Simulation summary

monoclinic AuAg2Bi4 [C2/m, #12] by HSE12s => calculated band gap 0.0 eV
orthorhombic ZrTi5AlSb2 [Amm2, #38] by r2SCAN-L => calculated band gap 0.0 eV
hexagonal Ge3SiC4 [P-6m2, #187], +1% uniaxial deformation along [11-20] by r2SCAN+rVV10 => calculated band gap 1.7 eV
RuPt [P4/mmm], +3.38% shear strain between [001] and [100] by GGA-PBEsol => calculated band gap 0.0 eV
hexagonal MnCoP [P-62m, #189] by HSE => calculated band gap 0.0 eV
TaRh [P4/mmm] by GGA-PBEsol => calculated band gap 0.0 eV [experimental value: TaRh (phase not stated): band gap = 0 eV (a metal, no gap)]
orthorhombic Co2PtSiO4 [Fmm2, #42] by r²SCAN => calculated band gap 0.8 eV
triclinic C12H12N2Te2 [P-1, #2], at p = 4 GPa by HSE06+D3(BJ) (remark: doubtful: the cell isn't fully relaxed) => calculated band gap 1.8 eV
orthorhombic GeSiC [Ima2, #46] by SOGGA => calculated band gap 0.0 eV
orthorhombic Ag3AlS4 [Amm2, #38] by r²SCAN => calculated band gap 0.0 eV
wurtzite AlN [P63mc], +2.25% shear strain between [11-20] and [1-100] by DFT-LDA => calculated band gap 4.3 eV [experimental value: unstrained AlN (P63mc): band gap = 6.02 eV]
tetragonal Ba2Pt3CuSn4 [P-4m2, #115], at p = 1 GPa by r2SCAN+SOC => calculated band gap 0.0 eV